- monoclinic Y2O(CN2)2 (C2/c, No. 15): r²SCAN shifted to the HSE06 gap static refractive index n(0) 2.08, electronic contribution to the dielectric constant 4.33, real part of the complex refractive index at 589 nm 2.13, Δn(λ → ∞) 0.392, birefringence (λ = 589 nm) 0.428, νd 32
- C20H14OS (P21/m): r²SCAN+rVV10 shifted to the HSE06 gap static refractive index n(0) 2.22, electronic contribution to the dielectric constant 4.92, real part of the complex refractive index at 589 nm 2.85, Δn(λ → ∞) 1.072, birefringence (λ = 589 nm) 2.216, threshold energy for direct absorption of 1 per micrometer 1.89 eV
- CaBiTi(PO4)3 (R3c): r²SCAN shifted to the HSE06 gap static refractive index n(0) 1.87, electronic contribution to the dielectric constant 3.48, real part of the complex refractive index at 589 nm 1.93, Δn(λ → ∞) 0.015, birefringence (λ = 589 nm) 0.025, νd 14
- monoclinic Mn5VO8 (C2/m, No. 12): r²SCAN+U shifted to the HSE06 gap static refractive index n(0) 2.16, electronic contribution to the dielectric constant 4.68, real part of the complex refractive index at 589 nm 2.27, Δn(λ → ∞) 0.033, birefringence (λ = 589 nm) 0.026, threshold energy for direct absorption of 1 per micrometer 3.07 eV